At the DFT-r2SCAN level, MgNi4P3 (P4/mmm) shows an elastic shear modulus of 57.3 GPa, a Young's modulus E of 154 GPa, a Poisson ratio of 0.34, a crystallographic density Dx of 5.82 g/cm3, a hydrostatic bulk modulus of 163 GPa and a universal anisotropy index A^U of 0.71.